DFT results

1. adsorbed AlF(CH3CH(CH2)CH3)2 on the aluminum-terminated (10-11) surface of Ni2Al3: optB88-vdW//rev-vdW-DF2 (remark: the same calculation in rev-vdW-DF2 missed its lab check on binding energies) harmonic-oscillator adsorption free energy at 10 Pa, 200 °C -0.89 eV, harmonic-oscillator adsorption free energy at 10 Pa, 300 °C -0.59 eV, harmonic-oscillator adsorption free energy at 10 Pa, 400 °C -0.30 eV